Computed values

Task: estimate the M06-SX result for Pt2Si3 (space group P63/mmc).
Answer: computed band gap 0.00 eV

Q: What does DFT (LDA) give for Cs2InCl5 (space group P4/mmm) (+0.5% uniaxial strain along [100])?
A: The computed band gap is 2.95 eV.